At the HSE level, the rubidium lithium titanium chloride Rb₂LiTiCl₆ [P-3m1] shows a ΔEf of -2.04 eV atom⁻¹. At the HSE level, YMoN3 [C2/c] (remark: doubtful: it includes the strain energy of another functional's geometry) shows a ΔEf of -0.95 eV atom⁻¹. At the r²SCAN+rVV10 level, a 2D slab of HfS₂SnTe₂ [P2/m] (1-layer slab) (remark: doubtful: it includes the strain energy of another functional's geometry) shows a ΔEf of -0.72 eV atom⁻¹. According to r²SCAN+D3(BJ), the titanium tin selenide Ti₂Sn₃Se₁₀ [C2/m] has a ΔEf of -0.73 eV atom⁻¹. According to r²SCAN+rVV10+SOC, Hf3Ti5C2N4 [P1] (remark: doubtful: it includes the strain energy of another functional's geometry) has a ΔEf of -1.46 eV atom⁻¹. According to HSE, intermetallic MnIr₅ [Cmmm] (remark: doubtful: it includes the strain energy of another functional's geometry) has a ΔEf of -0.10 eV atom⁻¹. According to HSE, the strontium phosphide Sr₂P [R-3m] (remark: doubtful: it includes the strain energy of another functional's geometry) has a ΔEf of -0.95 eV atom⁻¹. At the GGA-PBEsol level, NiSn6Bi [C2/m] shows a ΔEf of -0.01 eV atom⁻¹. At the r²SCAN+D3(BJ)+SOC level, intermetallic MgZr₄Cu [P4/mmm] shows a ΔEf of -0.06 eV atom⁻¹. At the GGA-PBEsol level, the ytterbium magnesium germanide YbMgGe [Pnma] shows a ΔEf of -0.60 eV atom⁻¹. According to MACE-MPA-0+D3(BJ) (machine-learned potential), Hf2ZrPd4As4 [I-42m] has a ΔEf of -0.69 eV atom⁻¹. At the HSE level, intermetallic CuZn₂Al [Pmmn] (remark: doubtful: it includes the strain energy of another functional's geometry) shows a ΔEf of -0.05 eV atom⁻¹. According to DFT-LDA, a sheet of Zr3S2Se3Te [Cm] (1 layer) (remark: doubtful: it includes the strain energy of another functional's geometry) has a ΔEf of -1.32 eV atom⁻¹. According to PET-MAD-S 1.6 (machine-learned potential), intermetallic MoIr₈ [I4/mmm] has a ΔEf of -0.14 eV atom⁻¹. According to GGA-PBEsol, intermetallic HfZrAu₁₀Ag₄ [Cmmm] has a ΔEf of -0.25 eV atom⁻¹. At the DFT-LDA level, the indium gallium nitride In₅Ga₂N₇ [I-4m2] (remark: doubtful: it includes the strain energy of another functional's geometry) shows a ΔEf of -0.47 eV atom⁻¹. At the DFT-LDA level, Ta3Cr2Mn [Cmmm] (remark: doubtful: it includes the strain energy of another functional's geometry) shows a ΔEf of -0.09 eV atom⁻¹. According to GGA-PBEsol, Bi5Sb3O14 [P-1] has a ΔEf of -1.32 eV atom⁻¹. At the HSE level, GeIrP [Pmn2₁] shows a ΔEf of -0.64 eV atom⁻¹. According to GGA-PBEsol, AgAlSTe [Cc] has a ΔEf of -0.50 eV atom⁻¹. According to r²SCAN, the aluminum bismuth oxide AlBiO₄ [Cmmm] has a ΔEf of -1.84 eV atom⁻¹. At the HSE level, the molybdenum cobalt nickel silicide MoCoNi₂Si₅ [Imm2] (remark: doubtful: it includes the strain energy of another functional's geometry) shows a ΔEf of -0.24 eV atom⁻¹. According to r²SCAN+rVV10, NiSn [P6/mmm] has a ΔEf of -0.20 eV atom⁻¹. When NiSn (phase not stated) is measured, the formation enthalpy is -62.7 kJ/mol, or -0.325 eV/atom (298 K). According to r²SCAN+SOC, La2GaTe [R-3m] (remark: doubtful: it includes the strain energy of another functional's geometry) has a ΔEf of -1.19 eV atom⁻¹.